Calculated properties

| Compound | Method | Remark | Result |
|---|---|---|---|
| the reaction SiH2OH* → SiHOH* + H* on Ru(0001) | harmonic transition-state theory on rev-vdW-DF2 | this method missed its lab check on barriers; a bond is so stretched that an adsorbate may be little more than its pieces | log10 of the forward rate coefficient in s⁻¹ at 200 °C 13.0; log10 of the forward rate coefficient in s⁻¹ at 300 °C 13.0; log10 of the forward rate coefficient in s⁻¹ at 400 °C 13.0; log10 of the reverse rate constant in s⁻¹ at 300 °C, per site at unit coverages 10.0 |
| HBr_ads → Br_ads + H_ads on the (321) surface of molybdenum | harmonic transition-state theory on RPBE//rev-vdW-DF2 | the saddle is mainly another motion than the bond's breaking | log10 of the forward rate coefficient in s⁻¹ at 200 °C 12.6; log10 of the forward rate coefficient in s⁻¹ at 300 °C 12.7; log10 of the forward rate coefficient in s⁻¹ at 400 °C 12.9; log10 of the reverse rate constant in s⁻¹ at 300 °C, per site at unit coverages -11.0; reactive sticking coefficient at 300 °C (log10) -1.3 |
| loss of one H atom from adsorbed CH<sub>2</sub>CHCCH<sub>2</sub> to the Rh(111) surface, leaving CH<sub>2</sub>CCHCH* and H* | harmonic transition-state theory on r2SCAN+rVV10//rev-vdW-DF2 | the same calculation in rev-vdW-DF2 missed its lab check on barriers; the slab's lower magnetic state isn't used | log10 of the forward rate coefficient in s⁻¹ at 200 °C 10.3; log10 of the forward rate coefficient in s⁻¹ at 300 °C 10.8; log10 of the forward rate coefficient in s⁻¹ at 400 °C 11.1; log10 of the reverse rate constant in s⁻¹ at 300 °C, per site at unit coverages 7.8 |